DFT results

WVS4 (P-6m2), +1% uniaxial strain along [1-100] / PBE+D3(BJ) / net magnetization: 0.13 μ_B/atom
NiPd$_2$RuSi$_4$ (Pm) / revTPSS / electronic DOS in a window of about ±0.2 eV centered on the Fermi energy: 0.256 states/eV per atom
InGaAlSb3 (Imm2), +2% biaxial strain in the (100) plane, other dimensions held / PBEsol / mean distance to the closest neighbouring atom: 2.726 Å / shortest Al nearest-neighbour distance: 2.711 Å / distance from aluminum to the furthest atom in its first coordination sphere: 2.719 Å
Sn$_3$N$_4$ (I$\bar{4}$3d) / LDA / formation energy from the elements: 0.04 eV/atom
NiAgRh$_6$ (P$\bar{6}$m2) / LDA (VWN) / electronic DOS in a window of about ±0.2 eV centered on the Fermi energy: 1.853 states/eV per atom / DOS spin polarization near E$_F$: -16.17 % / maximum atom-resolved spin moment: 0.793 μ_B
Ta$_2$LaLiO$_6$ (P4/mmm) / PBEsol / D$_{calc}$: 7.889 g/cc / mean distance to the closest neighbouring atom: 2.149 Å / a-axis length: 3.996 Å / unit-cell parameter c: 7.959 Å / average Li-site bond length (12 nearest neighbors): 2.871 Å
BaSrZrPbO6 (Pmmm) / r2SCAN / average volume per atom: 14.9 Å³ per atom
Hf$_2$LaNaO$_6$ (I$\bar{4}$2m) / PBEsol / formation energy from the elements: -3.36 eV/atom
V6BiSb (P-6m2) / PET-OMat-S (machine-learned potential) / C$_{44}$: 8.46 GPa
Sn2Si6C7Ge (P3m1) / revPBE / electronic DOS in a window of about ±0.4 eV centered on the Fermi energy: 0.108 states/eV per atom
HfTiN$_2$ (P$\bar{6}$m2) / PET-OMat-S (machine-learned potential) / wavenumber of the lowest-lying optical phonon at the Brillouin zone centre (negative if imaginary): 202.6 cm⁻¹
Ga4TeSeS2 (P3m1), [1-100] axis strained uniaxially by +2% / PET-OMAD-S+D3(BJ) (machine-learned potential) / average volume per atom: 22.8 Å³ per atom
ZnPdSrGe$_2$ (I$\bar{4}$m2), uniaxial [100] strain of -1.5% / PBEsol / electronic DOS in a window of about ±0.2 eV centered on the Fermi energy: 0.325 states/eV per atom / energy relative to the unstrained structure: 1.545 meV/atom / uniaxial stress σ (positive in tension): -1.756 GPa
Al$_2$Ta (Fm$\bar{3}$m) / PBE (remark: doubtful) / electronic DOS in a window of about ±0.2 eV centered on the Fermi energy: 1.068 states/eV per atom
TiSnSr$_2$O$_6$ (Fm$\bar{3}$m), uniaxial [110] strain of +2.4% / PBEsol / energy relative to the unstrained structure: 5.209 meV/atom / uniaxial stress σ (positive in tension): 5.707 GPa
2H-SnS2 (P-3m1), -3% uniaxial strain along [11-20], other dimensions held / GW (G0W0 from PBE) / theoretical minimum direct band gap: 2.576 eV; vs observed: unstrained SnS2 (CdI2 type (C6), P-3m1): smallest direct gap 2.88 eV (direct transition, optical absorption)